Simulation summary

| Formula | Symmetry | Case | Functional | Remark | Highest phonon wavenumber at q = 0 (without LO–TO splitting) [cm^-1] |
|---|---|---|---|---|---|
| fluorite-type LaH$_2$ | Fm$\bar{3}$m | +1% biaxial strain in the (001) plane | r²SCAN | without LO-TO splitting | 954 |